Compound & Case & Method & Remark & ¹⁷O C_Q [MHz] \\
\hline
low-density amorphous structure of InGaZnO$_4$ at 5.53 grams per cubic centimetre & O atom (bonded to 1 In, 1 Ga and 1 Zn; 2.50 Å from the defect) at an O vacancy holding two H (charge +2; as one H on metal and a hydroxyl; the missing O was bonded to 1 In and 2 Ga; nearest metals Ga at 1.7 Å, In at 2.2 Å, Ga at 2.5 Å, Zn at 3.0 Å and Ga at 3.5 Å) & LAK on r2SCAN geometries & such values missed their lab check; a learned potential made the glass & 5.10 \\